First-principles data

Q: What does DFT-r2SCAN give for Tl solute at the Σ9(221)[1-10] STGB in fcc Au (replacing gold 1.8 Å from the grain-boundary plane, one solute atom for every 0.77 nm²) (remark: this method missed its lab check)?
A: The segregation energy ΔE_seg from a bulk Au substitutional site (negative if bound) is -0.31 eV.